- I-adsorbed Ge(100) (θ = 3.1 I/nm², clean starting surface: p(2×2), buckled dimers), removal of one surface atom as GeI(g), 1.28 nm^2 surface supercell: r2SCAN+rVV10 (remark: not checked against measurements; an upper bound) E<sub>removal</sub> (easiest site found, any ligands from the surface) 4.37 eV